Computed values

HSE06-D3(BJ)//r2SCAN+rVV10 run on α-cristobalite SiO2(101) with 4.9 single silanols per nm², reaction O-SbCl2* + H → O-SbCl* + HCl (ligand's removal by a hydrogen atom; following O-H* + SbCl3 → O-SbCl2* + HCl; the grafted Sb is bonded to one O of the surface), 1.63 nm² cell (remark: not checked against measurements) finished: adsorption energy prior to reaction, negative for binding = -0.03 eV, overall reaction energy, from separated reactants to separated products = -0.65 eV, reaction energy ΔE, separated reactants → separated products, at the most favorable site found = -0.79 eV, reaction energy to the adsorbed product state, referenced to the separated reactants, before desorption = -1.07 eV, energy needed to release the adsorbed product into the gas phase = 0.42 eV
HSE06-D3(BJ)//r2SCAN+rVV10 with a ωB97M-V cluster correction run on Ge(100)-(2×1), with one OH and one H on each dimer, and every OH on the same side of the row, etch step (*Ge)2(*GeH)Ge(OH) + HF(g) → (*Ge)2GeF(OH) + *GeH2 (HF breaking the Ge-Ge dimer bond), at the Ge that starts bonded to O at 1.80, Ge at 2.44, Ge at 2.45 and Ge at 2.51 Å, whose 2.51 Å bond breaks, 1.28 nm² cell (remark: not checked against measurements) finished: pre-reaction adsorption energy (negative = favorable) = -0.72 eV, energy of the product state with respect to the non-interacting reactants = -0.59 eV
rev-vdW-DF2//r2SCAN+rVV10 run on Si(100)-(2×1) with a monolayer of hydrogen (one H on every dimerized Si), reaction Si-H* + Zr(NEtMe)4 → Si-Zr(NEtMe)3* + HNEtMe (ligand exchange on a hydrogen-ended surface), calculated in a cell of 1.18 square nanometers (remark: not checked against measurements) finished: adsorption energy prior to reaction (negative values indicate binding) = -0.83 eV, energy of the separated products relative to the separated reactants = -0.29 eV, ΔE_rxn (separated reactants → separated products, best site found) = -0.40 eV, ΔE_rxn from separated reactants to products still adsorbed on the surface = -0.60 eV, energy change on desorption of the product molecule (adsorbed → gas) = 0.32 eV
r2SCAN+rVV10 run on β-phase Si₃N₄(0001) with mixed surface termination, 6.0 NH₂ plus 6.0 NH per nm², etch step (*N)2(*NH)SiF + HCl(g) → (*N)(*NH)SiClF + *NH (HCl breaking the Si-N back bond (to *N)), simulation cell with a 1.50 nm² cross-section parallel to the surface (remark: not checked against measurements; a proton is already shared or passed in the adsorbed state) finished: pre-reaction adsorption energy, negative for a bound state = -1.11 eV
HSE06-D3(BJ)//r2SCAN+rVV10 run on clean GaAs (110), reaction In(CH3)3(g) → In(CH3)2* + CH3* (dissociative adsorption; In(CH3)2 goes to the As atom and CH3 to the Ga atom) at two bonded surface atoms (bare Ga and bare As), cell cross-section 1.35 nm² parallel to the surface (remark: not checked against measurements) finished: adsorption energy prior to reaction, negative for binding = -1.32 eV, overall reaction energy, from the separated reactants to the product = -2.03 eV
rev-vdW-DF2//r2SCAN+rVV10 run on clean AlN(000-1)-2×2 with Al adatoms, reaction GaCl3(g) → GaCl2* + Cl* (dissociative adsorption; GaCl2 goes to the N rest atom and Cl to the Al adatom) at an adatom and the nearest rest atom (bare Al and bare N), 1.00 nm² cell (remark: not checked against measurements) finished: adsorption energy prior to reaction, negative for binding = -4.87 eV